Simulation summary

We ran DD-r2SCANH on rhombohedral InTlCl<sub>3</sub> [R3] (under biaxial strain of +1.5% in the (0001) plane, other dimensions fixed) and found that its calculated minimum direct band gap is 4.248 eV. We ran optB86b-vdW on orthorhombic InCu<sub>2</sub>Y<sub>2</sub> [Immm] (with the lattice vectors of Y<sub>2</sub>Ir<sub>2</sub>In) and found that its density of states within about 0.2 eV of the Fermi energy is 0.802 states/eV per atom. When tetragonal ZnSr<sub>3</sub>N<sub>2</sub>O [P4/mmm] is calculated with GGA-PBEsol, the calculated electronic band gap is 0.83 eV. We ran r2SCAN+D3(BJ)-ATM on NbVO5 [Ama2] and found that its lowest zone-centre optic mode frequency (negative when imaginary) is -51.22 1/cm, its average electronic part of the relative permittivity is 3.405 and its mean long-wavelength refractive index is 1.845.